First-principles data

When Hf2InRh2 [P4/mbm, No. 127] is calculated with r²SCAN, the mean atoms-in-molecules (AIM) charge on Hf is 1.64 e, the mean atoms-in-molecules (AIM) charge on Rh is -1.56 e and the mean atoms-in-molecules (AIM) charge on In is -0.16 e.
When AgPd12Zr3 [P4/mmm, No. 123] is calculated with r²SCAN, the mean atoms-in-molecules (AIM) charge on Zr is 1.81 e, the mean atoms-in-molecules (AIM) charge on Pd is -0.46 e and the mean atoms-in-molecules (AIM) charge on Ag is 0.11 e.
When Rb2Se6U2Zr [C2/m, No. 12] is calculated with r2SCAN+rVV10, the mean atoms-in-molecules (AIM) charge on Rb is 0.81 e, the mean atoms-in-molecules (AIM) charge on U is 1.85 e, the mean atoms-in-molecules (AIM) charge on Zr is 1.98 e and the mean atoms-in-molecules (AIM) charge on Se is -1.22 e.
We ran r²SCAN on Ni7Zr2 [C2/m, No. 12] and found that its mean atoms-in-molecules (AIM) charge on Zr is 1.63 e and its mean atoms-in-molecules (AIM) charge on Ni is -0.47 e.
We ran r2SCAN+rVV10 on AcBrHI [R3m, No. 160] and found that its mean atoms-in-molecules (AIM) charge on Ac is 2.04 e, its mean atoms-in-molecules (AIM) charge on H is -0.67 e, its mean atoms-in-molecules (AIM) charge on I is -0.65 e and its mean atoms-in-molecules (AIM) charge on Br is -0.72 e.
We ran r²SCAN on Ge3Si13 [P1] and found that its mean atoms-in-molecules (AIM) charge on Ge is -0.32 e and its mean atoms-in-molecules (AIM) charge on Si is 0.07 e.
When beta-FNa2O3P is calculated with r²SCAN, the mean atoms-in-molecules (AIM) charge on Na is 0.90 e, the mean atoms-in-molecules (AIM) charge on P is 3.86 e, the mean atoms-in-molecules (AIM) charge on O is -1.60 e and the mean atoms-in-molecules (AIM) charge on F is -0.87 e.
We ran r²SCAN on Au2In5Sr4 [P2/m, No. 10] and found that its mean atoms-in-molecules (AIM) charge on Sr is 1.34 e, its mean atoms-in-molecules (AIM) charge on Au is -1.14 e and its mean atoms-in-molecules (AIM) charge on In is -0.61 e.